Compound & Symmetry & Case & Functional & Remark & Surface energy [J/m2] \\
\hline
AgSnTeSe & R3m & (11-20) surface, 6.3 Å film & WC & doubtful: it includes the strain energy of another functional's geometry & 0.50 \\
LaCuO3 & R-3c & (11-20) surface, 11.0 Å film & MACE-MPA-0 (machine-learned potential) & - & 0.84 \\
Hg₅S₄Se(100) surface & No. 119 & 4.2 Å film & MACE-MPA-0+D3(BJ) (machine-learned potential) & - & 0.29 \\
B20 CoSi & P213 & (001) surface, 8.8 Å film & MACE-MPA-0 (machine-learned potential) & - & 1.99 \\
CaZnF4 & Cmmm & (010) surface, 3.5 Å film & PET-MAD-S 1.6 (machine-learned potential) & - & 0.77 \\
PtNiGeSi(010) surface & No. 11 & 5.4 Å film & GGA-PBE & - & 1.36 \\
Al₃PSb₂(100) surface & No. 44 & 4.2 Å film & LAK & doubtful: it includes the strain energy of another functional's geometry & 0.57 \\
AgAl₃(010) surface & No. 166 & 4.3 Å film & GGA-PBEsol & - & 1.14 \\
GaSnTe₂(110) surface & No. 123 & 15.2 Å film & rev-vdW-DF2 & doubtful: it includes the strain energy of another functional's geometry & 0.31 \\
arsenopyrite (FeAsS) & - & (010) slab, 5.6 Å film & GGA-PBE & doubtful: it includes the strain energy of another functional's geometry & 1.14 \\
MoCr₂Si₆(001) surface & No. 21 & 12.9 Å film & GGA-PBE & doubtful & 1.89 \\
PdAuSn₈(010) surface & No. 21 & 17.7 Å film & GGA-PBE & - & 0.33 \\
Mn₂CoPd(110) surface & No. 123 & 8.3 Å film & PET-OMat-S (machine-learned potential) & - & 1.81 \\
ZnO(101̄0) surface & - & 14.0 Å film & PET-OMAD-S (machine-learned potential) & - & 0.99 \\
Ni₂GeSi(010) surface & No. 31 & 10.5 Å film & GGA-PBEsol & - & 1.95 \\
B1 InN(001) surface & - & 4.7 Å film & r²SCAN+D4 & doubtful: it includes the strain energy of another functional's geometry & 1.17 \\